* non-crystalline Al₂O₃ with 7.2 surface OH groups per square nanometer, reaction [C6H6N]* + Ru(tmm)(CO)3 → [C6H6N]Ru(tmm)(CO)2* + CO (Ru(tmm)(CO)3 = tricarbonyl(trimethylenemethane)ruthenium) at a full inhibitor layer of aniline (bound by aniline + OH* → C6H6N* + H2O; 4.5 per nm²), 1.11 nm² cell, gas at 10 Pa: transition-state theory on r²SCAN+rVV10 (remark: not checked against measurements; from a constrained structure, not a true saddle; one patch of a glass that a learned potential made; the final products' energy is unknown; the slab has a lower form; with estimated vibrations) log10 of the net rate per site in s⁻¹ at 150 °C, for this reaction in the absence of competing ones -81.4, log10 of the net rate per site in s⁻¹ at 250 °C, for this reaction in the absence of competing ones -66.2, log10 of the net rate per site in s⁻¹ at 350 °C, for this reaction in the absence of competing ones -55.8
* clean W(110), reaction Ru(tmm)(CO)3 → C7H5O3Ru* + H* (by C-H scission; Ru(tmm)(CO)3 = tricarbonyl(trimethylenemethane)ruthenium) at a full inhibitor layer of pyridine (bound by pyridine → C5H4N* + ½ H2; 4.7 per nm²), 1.48 nm² cell, gas at 10 Pa: transition-state theory on r²SCAN+rVV10 (remark: not checked against measurements; assumes that the H is carried off; from a constrained structure, not a true saddle; the inhibitors move aside, over an unknown barrier; the top may be a constrained point on the way into the layer; with estimated vibrations) log10 of the net rate per site in s⁻¹ at 150 °C, for this reaction in the absence of competing ones -25.9, log10 of the net rate per site in s⁻¹ at 250 °C, for this reaction in the absence of competing ones -21.6, log10 of the net rate per site in s⁻¹ at 350 °C, for this reaction in the absence of competing ones -18.6
* clean Mo(110), reaction Hf(NMe2)4 → Hf(NMe2)3* + NMe2* (Hf(NMe2)4 = tetrakis(dimethylamido)hafnium) at a full inhibitor layer of trimethoxy(propyl)silane (bound by Si(nPr)(OMe)3 → SiC5H13O2* + CH2O* + ½ H2; 2.0 per nm²), 1.54 nm² cell, gas at 10 Pa: transition-state theory on optB88-vdW//r²SCAN+rVV10 (remark: not checked against measurements; an unconfirmed saddle; the inhibitors move aside, over an unknown barrier; the product can fall back, so it assumes a further step that takes 1 s; with estimated vibrations) log10 of the net rate per site in s⁻¹ at 150 °C, for this reaction in the absence of competing ones -15.0, log10 of the net rate per site in s⁻¹ at 250 °C, for this reaction in the absence of competing ones -15.4, log10 of the net rate per site in s⁻¹ at 350 °C, for this reaction in the absence of competing ones -16.0
* amorphous HfO2 with 6.7 OH per nm², reaction [C2H3O2]* + Ru(EtCp)2 → EtCp* + [C2H3O2]Ru(EtCp)* (Ru(EtCp)2 = bis(ethylcyclopentadienyl)ruthenium) at a full inhibitor layer of acetic acid (bound by AcOH + OH* → C2H3O2* + H2O; 6.7 per nm²), less one molecule per cell,, 1.19 nm² cell, gas at 10 Pa: transition-state theory on optB88-vdW//r²SCAN+rVV10 (remark: not checked against measurements; from a constrained structure, not a true saddle; one patch of a glass that a learned potential made; the final products' energy is unknown; with estimated vibrations) log10 of the net rate per site in s⁻¹ at 150 °C, for this reaction in the absence of competing ones -44.6, log10 of the net rate per site in s⁻¹ at 250 °C, for this reaction in the absence of competing ones -36.4, log10 of the net rate per site in s⁻¹ at 350 °C, for this reaction in the absence of competing ones -30.9
* non-crystalline SiO₂ with 4.1 surface OH groups per square nanometer, reaction O-H* + Ru(cymene)(chd) → O-Ru(chd)(cymene·H)* (Ru(cymene)(chd) = (1,3-cyclohexadiene)(p-cymene)ruthenium), 1.45 nm² cell, gas at 10 Pa: transition-state theory on r²SCAN+rVV10 (remark: this method missed its lab check on sticking probabilities; a lower path may exist; one patch of a glass that a learned potential made; the adsorbed and transition states count from slightly different forms of the surface; the product can fall back, so it assumes a further step that takes 1 s; the reference surface relaxed to a lower form; the slab has a lower form; with estimated vibrations) log10 of the net rate per site in s⁻¹ at 150 °C, for this reaction in the absence of competing ones -6.3, log10 of the net rate per site in s⁻¹ at 250 °C, for this reaction in the absence of competing ones -8.1, log10 of the net rate per site in s⁻¹ at 350 °C, for this reaction in the absence of competing ones -9.4, log10 of the net rate per site in s⁻¹ at 450 °C, for this reaction in the absence of competing ones -10.4
* non-crystalline TiO₂ with 4.1 surface OH groups per square nanometer, reaction O-[C5H13O2Si]* + Hf(NMe2)4 → O-Hf(NMe2)3* + [C5H13O2Si]NMe2 (Hf(NMe2)4 = tetrakis(dimethylamido)hafnium) at a full inhibitor layer of trimethoxy(propyl)silane (bound by Si(nPr)(OMe)3 + H* → SiC5H13O2* + CH4O; 2.0 per nm²), 1.46 nm² cell, gas at 10 Pa: transition-state theory on optB88-vdW//r²SCAN+rVV10 (remark: not checked against measurements; from a constrained structure, not a true saddle; one patch of a glass that a learned potential made; the separated products may be too high; with estimated vibrations) log10 of the net rate per site in s⁻¹ at 150 °C, for this reaction in the absence of competing ones -3.8, log10 of the net rate per site in s⁻¹ at 250 °C, for this reaction in the absence of competing ones -4.2, log10 of the net rate per site in s⁻¹ at 350 °C, for this reaction in the absence of competing ones -4.5
* clean Ru(0001), reaction [C4H11O3P]* + Ru(dmbd)(CO)3 → [C4H11O3P]Ru(dmbd)(CO)2* + CO (Ru(dmbd)(CO)3 = tricarbonyl(2,3-dimethylbutadiene)ruthenium) at a full inhibitor layer of butylphosphonic acid (bound by BuPO3H2 → PC4H10O3* + ½ H2; 5.7 per nm²), less one molecule per cell,, 1.57 nm² cell, gas at 10 Pa: transition-state theory on optB88-vdW//r²SCAN+rVV10 (remark: not checked against measurements; a higher saddle may lie on the way; a spectator ligand has slipped on or left its metal; the reference layer relaxed to a lower form; with estimated vibrations) log10 of the net rate per site in s⁻¹ at 150 °C, for this reaction in the absence of competing ones -29.1, log10 of the net rate per site in s⁻¹ at 250 °C, for this reaction in the absence of competing ones -24.1, log10 of the net rate per site in s⁻¹ at 350 °C, for this reaction in the absence of competing ones -20.7
* non-crystalline Ta₂O₅ with 4.7 surface OH groups per square nanometer, reaction O-H* + Ru(EtCp)2 → O-Ru(EtCp)* + EtCpH (Ru(EtCp)2 = bis(ethylcyclopentadienyl)ruthenium) at a full inhibitor layer of ethanol (bound by EtOH + OH* → C2H5O* + H2O; 4.7 per nm²), less one molecule per cell,, 1.27 nm² cell, gas at 10 Pa: transition-state theory on r²SCAN+rVV10 (remark: not checked against measurements; from a constrained structure, not a true saddle; one patch of a glass that a learned potential made; the slab has a lower form; with estimated vibrations) log10 of the net rate per site in s⁻¹ at 150 °C, for this reaction in the absence of competing ones -13.6, log10 of the net rate per site in s⁻¹ at 250 °C, for this reaction in the absence of competing ones -11.5, log10 of the net rate per site in s⁻¹ at 350 °C, for this reaction in the absence of competing ones -10.0
* β-Si₃N₄(0001) with 6.0 OH/nm² and 6.0 NH/nm², reaction N-H* + butanal → N-(butanal·H)*, 1.50 nm² cell, gas at 10 Pa: transition-state theory on optB88-vdW//r²SCAN+rVV10 (remark: r2SCAN+rVV10 missed its lab check on sticking probabilities; a lower path may exist; the product can fall back, so it assumes a further step that takes 1 s; the slab has a lower form; with estimated vibrations) log10 of the net rate per site in s⁻¹ at 150 °C, for this reaction in the absence of competing ones -26.2, log10 of the net rate per site in s⁻¹ at 250 °C, for this reaction in the absence of competing ones -24.0, log10 of the net rate per site in s⁻¹ at 350 °C, for this reaction in the absence of competing ones -22.5, log10 of the net rate per site in s⁻¹ at 450 °C, for this reaction in the absence of competing ones -21.4
* clean TiN (100) facet, reaction MoO2Cl2 → MoO2Cl* + Cl* at a full inhibitor layer of acetylacetone (enol) (bound by Hacac → C5H7O2* + ½ H2; 3.4 per nm²), less one molecule per cell,, 1.78 nm² cell, gas at 10 Pa: transition-state theory on optB88-vdW//r²SCAN+rVV10 (remark: not checked against measurements; from a constrained structure, not a true saddle; its electronic state is in doubt; the adsorbed precursor is ionized, so this holds only at about one per cell; the rate leaves out the wait in a deeper state, so may be far too fast; the top may be a constrained point on the way into the layer; with estimated vibrations) log10 of the net rate per site in s⁻¹ at 250 °C, for this reaction in the absence of competing ones 4.2, log10 of the net rate per site in s⁻¹ at 400 °C, for this reaction in the absence of competing ones 4.1, log10 of the net rate per site in s⁻¹ at 550 °C, for this reaction in the absence of competing ones 3.8
* wurtzite-structure (B4) CoO(0001) with 5.7 bridging OH per nm², standing in for the native oxide of cobalt, reaction O-H* + HfCl4 → O-HfCl3* + HCl at a full inhibitor layer of aniline (bound by aniline + OH* → C6H6N* + H2O; 3.6 per nm²), less one molecule per cell,, 1.40 nm² cell, gas at 10 Pa: transition-state theory on rev-vdW-DF2//r²SCAN+rVV10 (remark: not checked against measurements; from a constrained structure, not a true saddle; the true top may be higher; this method nearly closes the oxide's gap; with estimated vibrations) log10 of the net rate per site in s⁻¹ at 150 °C, for this reaction in the absence of competing ones 2.8, log10 of the net rate per site in s⁻¹ at 250 °C, for this reaction in the absence of competing ones 4.0, log10 of the net rate per site in s⁻¹ at 350 °C, for this reaction in the absence of competing ones 4.1
* (0001) face of 4H-SiC with a single OH on every outermost silicon, reaction Mo(CO)6 → Mo(CO)5* + CO, 0.98 nm² cell, gas at 10 Pa: transition-state theory on ωB97M-V//r²SCAN+rVV10 (remark: r2SCAN+rVV10 missed its lab check on sticking probabilities; on the hexagonally stacked one of this polytype's two terraces) log10 of the net rate per site in s⁻¹ at 150 °C, for this reaction in the absence of competing ones -11.2, log10 of the net rate per site in s⁻¹ at 250 °C, for this reaction in the absence of competing ones -9.0, log10 of the net rate per site in s⁻¹ at 350 °C, for this reaction in the absence of competing ones -7.5, log10 of the net rate per site in s⁻¹ at 450 °C, for this reaction in the absence of competing ones -6.3
* clean Pt(111), reaction BuPO3H2 → C4H10O3P* + H* (by C-H scission; BuPO3H2 = butylphosphonic acid), 1.07 nm² cell, gas at 10 Pa: transition-state theory on r²SCAN+rVV10 (remark: this method missed its lab check on sticking probabilities; assumes that the H is carried off; its electronic state is in doubt; with estimated vibrations) log10 of the net rate per site in s⁻¹ at 150 °C, for this reaction in the absence of competing ones 3.0, log10 of the net rate per site in s⁻¹ at 250 °C, for this reaction in the absence of competing ones 4.2, log10 of the net rate per site in s⁻¹ at 350 °C, for this reaction in the absence of competing ones 3.9, log10 of the net rate per site in s⁻¹ at 450 °C, for this reaction in the absence of competing ones 3.3
* hydroxylated monoclinic ZrO₂ (-111) surface with a bridging OH density of 4.5 nm⁻², reaction O-H* + RuCpEt(CO)2 → O-Ru(C5H5)(CO)2* + C2H6 (RuCpEt(CO)2 = dicarbonyl(cyclopentadienyl)(ethyl)ruthenium), 1.33 nm² cell, gas at 10 Pa: transition-state theory on HSE06-D3(BJ)//r²SCAN+rVV10 (remark: r2SCAN+rVV10 missed its lab check on sticking probabilities; the saddle may be that of another motion; with estimated vibrations) log10 of the net rate per site in s⁻¹ at 150 °C, for this reaction in the absence of competing ones -10.5, log10 of the net rate per site in s⁻¹ at 250 °C, for this reaction in the absence of competing ones -8.7, log10 of the net rate per site in s⁻¹ at 350 °C, for this reaction in the absence of competing ones -7.4, log10 of the net rate per site in s⁻¹ at 450 °C, for this reaction in the absence of competing ones -6.4
* clean Cu(111), reaction HfCl4 → HfCl3* + Cl* at a full inhibitor layer of trichloro(propyl)silane (bound by Si(nPr)Cl3 → SiC3H7Cl2* + Cl*; 2.0 per nm²), less one molecule per cell,, 1.48 nm² cell, gas at 10 Pa: transition-state theory on optB88-vdW//r²SCAN+rVV10 (remark: not checked against measurements; the product can fall back, so it assumes a further step that takes 1 s; with estimated vibrations) log10 of the net rate per site in s⁻¹ at 150 °C, for this reaction in the absence of competing ones -2.7, log10 of the net rate per site in s⁻¹ at 250 °C, for this reaction in the absence of competing ones -3.3, log10 of the net rate per site in s⁻¹ at 350 °C, for this reaction in the absence of competing ones -4.7
* Si(100)-(2×1):H with one H per dimer atom, reaction Si-H* + RuO4 → Si-(RuO4·H)*, 1.18 nm² cell, gas at 10 Pa: transition-state theory on optB88-vdW//r²SCAN+rVV10 (remark: r2SCAN+rVV10 missed its lab check on sticking probabilities; a lower path may exist; a lower, reacted state exists; an electron probably moves on adsorption; with estimated vibrations) log10 of the net rate per site in s⁻¹ at 150 °C, for this reaction in the absence of competing ones 2.5, log10 of the net rate per site in s⁻¹ at 250 °C, for this reaction in the absence of competing ones 2.1, log10 of the net rate per site in s⁻¹ at 350 °C, for this reaction in the absence of competing ones 1.8, log10 of the net rate per site in s⁻¹ at 450 °C, for this reaction in the absence of competing ones 1.7